DFT results

Crystal; Symmetry; Case; Theory; Remark; Energy of formation [eV]
monoclinic PdNi7GeSi7; Pm; neutral Si monovacancy (site 4 of 7), 32-atom simulation cell, with respect to the elemental phases; PBEsol; -; 1.91
tetragonal Sc2IrAl; P4/mmm; neutral antisite Sc on the Al sublattice, 32-atom simulation cell, with respect to the elemental phases; SCAN+rVV10; doubtful: it includes the strain energy of another functional's geometry; 1.58